Simulation summary

According to r²SCAN, a neutral lead monovacancy in Pb$_{3}$O$_{4}$ (P4$_{2}$/mbc) (Pb-rich regime) has a formation energy of 5.34 eV. At the r²SCAN level, a neutral copper monovacancy in CuAlGeSiP$_{4}$ (I$\bar{4}$) (Cu-rich regime) shows a formation energy of 1.65 eV. According to r2SCAN+rVV10, a neutral oxygen monovacancy in Ag$_{6}$BiO$_{8}$(CO$_{3}$) (Cc) (O-rich regime) has a formation energy of 0.29 eV. According to r²SCAN, a neutral nitrogen monovacancy in Th$_{2}$TiN$_{4}$ (Cmce) (N-rich regime) has a formation energy of 2.21 eV. At the r²SCAN level, a neutral bismuth monovacancy in Cs$_{3}$Bi$_{7}$O$_{9}$Te$_{3}$ (P6$_{3}$) (Bi-rich regime) shows a formation energy of 1.53 eV. According to HSE06+D3, a neutral sulfur monovacancy in TlBi$_{4}$In$_{7}$S$_{18}$ (Pm) (S-rich regime) has a formation energy of 0.98 eV. At the PBE0 level, a neutral oxygen monovacancy in Ca$_{2}$HfTiO$_{6}$ (P2$_{1}$/c) (O-rich regime) shows a formation energy of 6.55 eV. According to r²SCAN, a neutral O vacancy in KBa7Bi4Sc4O24 (P-43m) (O-rich) has a formation energy of 0.08 eV.